DFT results

DFT-r2SCAN gives the coincidence interface of Si-terminated NiSi2(111) with N-terminated TiN(111) (periodic interface cell with 7:12 surface cells, 10.9° between the lattices, TiN strain -2.8% × -2.8%) (remark: an idealized interface; a lower structure may exist) a d_min(Ni-N) across the interface of 3.07 Å, a d_min(Ni-Ti) across the interface of 3.98 Å, a d_min(Si-N) across the interface of 1.75 Å and a d_min(Si-Ti) across the interface of 2.71 Å.